Computed values

- Hf1 Ru3 Zr2 (P-3m1, trigonal): PBEsol volume 17 Å³ per atom
- C1 Hf2 Zn1 (R-3m, rhombohedral), neutral vacant C site, 28-atom host supercell: HSE06 density of states within about 0.4 eV of the Fermi level 0.373 states/eV per atom
- Ba2GeAs2 (P21/c), S substituting for As (site 2 of 2), 1 in 16: PBEsol substitution energy -0.8 eV
- Br7 Mn2 Rb3 (I4/mmm, tetragonal), (100)-oriented surface, 7.9 Å thick: LDA (remark: not the ground state) surface energy 0.3 J/m²